Simulation summary

Crystal & Symmetry & Functional & Remark & m$_{e}$* [mₑ] \\
\hline
HfSi5N8 & Pm & GFN1-xTB (tight binding) & doubtful & 6.02 \\
ZnGaAlO$_{4}$ & Imma, No. 74 & PBE+D3(BJ) & - & 0.29 \\